Simulation summary

When the (01-18) facet of rhombohedral Hf2TiNbN4 (R-3m, No. 166) is calculated with DFT-r2SCAN, the workfunction is 2.37 eV.

We ran r2SCAN+rVV10 on the (10-10) facet of hexagonal AuMo3Te3 (P63/m, No. 176) and found that its workfunction is 4.47 eV.

We ran r2SCAN+rVV10 on the (0001) facet of rhombohedral Y2InTe4 (R-3m, No. 166) and found that its workfunction is 6.00 eV.

We ran DFT-r2SCAN on the (10-14) facet of rhombohedral NaZrSe2 (R-3m, No. 166) and found that its workfunction is 3.47 eV.

When the (201) surface of Cu4Te5Se (Pmmn) is calculated with DFT-r2SCAN, the workfunction is 5.11 eV.

When the (11-23) facet of rhombohedral Nb3BN (R-3, No. 148) is calculated with DFT-r2SCAN, the workfunction is 4.00 eV.

When the (0001) surface of LiZrTe2 (P-3m1) is calculated with r2SCAN+D4, the workfunction is 2.42 eV.

When the (001) facet of orthorhombic Li3Zr3Se4S2 (Fddd, No. 70) is calculated with DFT-r2SCAN, the workfunction is 3.74 eV.

When the (112) facet of tetragonal ZnSc6N4 (I4/mmm, No. 139) is calculated with DFT-r2SCAN, the workfunction is 2.83 eV.

We ran DFT-r2SCAN on the (100) facet of tetragonal Fe8Co3Pt (I4/mmm, No. 139) and found that its workfunction is 4.86 eV.

When the (110) facet of cubic Zr2Co6B (Fm-3m, No. 225) is calculated with DFT-r2SCAN, the workfunction is 4.42 eV.

We ran r2SCAN+rVV10 on the (001) facet of tetragonal Ta9As (P4/nmm, No. 129) and found that its workfunction is 4.81 eV.